Simulation summary

zinc blende ZnTe, B<sub>i</sub> migration, q=+1 by RPA+ on HSE06's orbitals (remark: In earlier runs, with structures that HSE06 relaxed itself, its barrier was 0.99 eV, so r2SCAN's may not suit this or the later methods; this method missed its lab check) → migration barrier (in all three dimensions) 0.68 eV
BaPd (Cmcm), (001) face, BaPd-terminated, with BaPd beneath by r2SCAN meta-GGA → outer atoms move out from slab middle (Ba) 0.07 Å, outer atoms move out from slab middle (Pd) -0.28 Å
HZO (HfZrO<sub>4</sub>) (Pc), La<sub>Zr</sub>-V<sub>O</sub> complex, chemically ordered alloy by HSE06 hybrid DFT → binding energy (positive if they attract) (La_Zr(0) + v_O(+2) → La_Zr–v_O(+2)) 0.89 eV, binding energy (positive if they attract) (La_Zr(-1) + v_O(+2) → La_Zr–v_O(+1)) 1.19 eV, binding energy (positive if they attract) (La_Zr(-1) + v_O(+1) → La_Zr–v_O(0)) 1.00 eV, binding energy (positive if they attract) (La_Zr(-1) + v_O(0) → La_Zr–v_O(-1)) 0.30 eV, binding energy (positive if they attract) (La_Zr(-1) + v_O(-2) → La_Zr–v_O(-3)) 0.27 eV
wurtzite GaAs (P63mc), Ge on As's site, in the growth that favours it most by r²SCAN with HSE06 band edges → formation energy with Fermi level in mid gap 0.04 eV
Sr2Ni3CuSi2 (P3m1), (10-10) surface, ending in half a plane of SrNi2 over SrNiCu and, on the other side, ending in half a plane of SrNi2 over 2 Si by r2SCAN meta-GGA → mean surface energy 1.50 J/m², mean tensile surface stress averaged over directions 0.6 N/m
double perovskite Ba<sub>2</sub>MgMoO<sub>6</sub>, La<sub>Ba</sub> by r²SCAN with HSE06 band edges (remark: further charges may be stable; Its formation energy is below zero at every Fermi level, so either the crystal takes up this defect in bulk, or a competing phase that would limit it isn't listed) → unpaired electrons (charge +1) 0.00, unpaired electrons (charge 0) 1
AgHg2InSe4 (Cm), Se vacancy, site 2a at 0.82 0 0.81, in the growth that favours it most by r²SCAN+rVV10 with HSE06 band edges → formation energy with Fermi level in mid gap 0.43 eV
Ga<sub>1.875</sub>Sc<sub>0.125</sub>O<sub>3</sub> (C2/m), randomly mixed alloy by HSE06 hybrid DFT → calculated band gap with spin-orbit coupling 4.28 eV, calculated least direct gap 4.39 eV